{"formula": "Mn2Pt9Al", "sg": "P4/mmm", "xc": "r2SCAN meta-GGA", "B_0 [GPa]": 233}